First-principles data

* BiSbO3 [#4]: DFT-PBEsol (remark: doubtful: the cell and its end members may not have kept one structure) formation energy referenced to the P21/c phases of Bi2O3 and Sb2O3 -11.30 meV per atom